Calculated properties

compound	symmetry	system	theory	remark	surface energy per unit area [J/m^2]
ε-dititanium nitride	P42/mnm	(0 0 1) face, thickness t = 6.1 Å	DFT-PBE	-	2.64
Hg3Se2Te	Imm2	(0 1 0) face, thickness t = 20.4 Å	PBE+D3(BJ)	doubtful: it includes the strain energy of another functional's geometry	0.36